- interstitial hydrogen near the interface between amorphous Al2O3 and the underlying amorphous SiO2, z = 2.6 Å into a-Al2O3 (z = 0 at interface 1), nearest bonded atoms 1 O at q = +1 and 2 Al at q = -1: DFT (r2SCAN) (remark: one site in one model; its depth differs with its charge; the same calculation in HSE06 missed its lab check) ε(+1/-1) − E_VBM, a-Al2O3 2.72 eV
- V_Ga near the Al2O3/In0.5Ga0.5As(110) interface, In0.5Ga0.5As side of interface 2, 9.1 Å in, lower In0.5Ga0.5As (110) face against Al2O3, 4 As first neighbours: hybrid DFT (HSE06) (remark: one site in one model; one charge is only metastable; the defect moves or rebonds away from this site; this method missed its lab check) ε(+2/+1) − E_VBM, a-Al2O3 2.89 eV, E_CBM(a-Al2O3) − ε(+2/+1) 2.54 eV, trap energy E_T − E_V for the +1/0 transition, with respect to the In0.5Ga0.5As valence band 0.82 eV, E_C − E_t (+1/0, In0.5Ga0.5As) -0.30 eV, ε(+1/0) − E_VBM, a-Al2O3 4.19 eV, E_CBM(a-Al2O3) − ε(+1/0) 1.25 eV
- interstitial O near the interface of amorphous Al2O3 on amorphous In3GaZn2O8, 2.3 Å into the amorphous Al2O3 from interface 1, bonded to 2 O at charge +2, bonded to 1 Al + 1 In + 1 Zn at charge -2: hybrid DFT (HSE06) (remark: one site in one model; the defect moves or rebonds away from this site; its depth differs with its charge; this method missed its lab check) ε(0/-2) − E_VBM, a-Al2O3 1.72 eV, E_CBM(a-Al2O3) − ε(0/-2) 3.72 eV
- substitutional N on the O site near the interface of Al2O3 on Al0.25Ga0.75N(0001), z = 1.0 Å into the a-Al2O3 from interface 1, Al0.25Ga0.75N Ga face (0001) against amorphous Al2O3, coordinated by 2 Al and 1 Ga: hybrid DFT (HSE06) (remark: one site in one model; the glass itself may hold the carrier; a nearby site is lower; a lower state of another sort isn't counted; includes a wider rearrangement of the stack; not converged with the cell's size; this method missed its lab check) ε(+3/+2) − E_VBM, a-Al2O3 0.97 eV, E_CBM(a-Al2O3) − ε(+3/+2) 4.47 eV
- interstitial H in the near-interface region of the Al2O3/In-terminated InAs(001) system, 2.1 Å into the InAs from interface 2, the lower cation-terminated (001) face of InAs against Al2O3, bonded to 1 As at charge +1, bonded to 1 In at charge -1: hybrid DFT (HSE06) (remark: one site in one model; one charge is only metastable; includes a wider rearrangement of the stack; not converged with the cell's size; a charge may be bound only by the small cell; this method missed its lab check) ε(0/-1) − E_VBM, a-Al2O3 2.17 eV, E_CBM(a-Al2O3) − ε(0/-1) 3.27 eV
- P vacancy near the Al2O3/In-terminated InP(001) interface, 7.9 Å into the InP from interface 2, the lower cation-terminated (001) face of InP against Al2O3, at a site bonded to 4 In: hybrid DFT (HSE06) (remark: one site in one model; a metastable level; this method missed its lab check) ε(+2/+1) − E_VBM, a-Al2O3 1.40 eV, E_CBM(a-Al2O3) − ε(+2/+1) 4.04 eV, trap energy E_T − E_V for the +1/0 transition, with respect to the InP valence band 1.14 eV, E_C − E_t (+1/0, InP) 0.18 eV, ε(+1/0) − E_VBM, a-Al2O3 2.38 eV, E_CBM(a-Al2O3) − ε(+1/0) 3.05 eV